Task: estimate the PBE result for Mn$_{3}$HgS$_{3}$Se [#6].
Answer: magnetic moment 1.9 μB per atom

Q: What does PBE give for Mn$_{3}$Co$_{3}$S$_{8}$ [#166]?
A: The magnetic moment is 0.4 μB per atom.

Q: What does r2SCAN give for Li$_{10}$Mn$_{3}$F$_{16}$ [#166]?
A: The magnetic moment is 0.2 μB per atom.

Q: What does LDA give for CrAs [#194]?
A: The magnetic moment is 1.3 μB per atom.
When CrAs (zincblende, F-43m) is measured, the saturation moment per atom is 1.5 μB (film, 300 K, epitaxial on GaAs(001), field in plane, SQUID magnetometry).

Task: estimate the AM05 result for CaAgCoAs2 [I-4m2].
Answer: magnetic moment 0.0 μB per atom

Q: What does PW91+U give for NiO [#166] (biaxially strained by +2.4% in the (11$\bar{2}$0) plane)?
A: The magnetic moment is 0.0 μB per atom.

Q: What does LDA give for MnCo [#221] (biaxially strained by +3% in the (111) plane)?
A: The magnetic moment is 2.0 μB per atom.

Task: estimate the r2SCAN result for La$_{5}$Os$_{3}$CoO$_{16}$ [#2].
Answer: magnetic moment 0.0 μB per atom

Q: What does r2SCAN give for Fe$_{2}$Ni [#67]?
A: The magnetic moment is 2.0 μB per atom.

Task: estimate the PBEsol result for Mn4AuZn3 [P4/mmm] (-0.5% uniaxial strain along [100]).
Answer: magnetic moment 1.7 μB per atom

Q: What does PBEsol give for tetragonal PrAu2Al2 intermetallic [P4/nmm, no. 129] (ε_biax = -0.75% in the (110) plane)?
A: The magnetic moment is 0.5 μB per atom.

Q: What does PBE give for cubic SrRuO$_{3}$ (at p = 5 GPa) (remark: doubtful)?
A: The magnetic moment is 0.3 μB per atom.
In the lab, SrRuO3 (orthorhombic) at ambient pressure shows a saturation moment per atom of 0.28 μB (low temperature).

Task: estimate the PBE result for Fe$_{3}$Ni$_{3}$AlSb [#38] (biaxially strained by +0.75% in the (001) plane).
Answer: magnetic moment 0.8 μB per atom

Q: What does PBE give for CrV2CGe [Cmcm]?
A: The magnetic moment is 0.0 μB per atom.

Q: What does r2SCAN give for Cu2CdHfO4 [P-3m1]?
A: The magnetic moment is 0.0 μB per atom.

Task: estimate the LDA result for FeCo$_{3}$ [#25] (biaxially strained by -3% in the (010) plane).
Answer: magnetic moment 1.8 μB per atom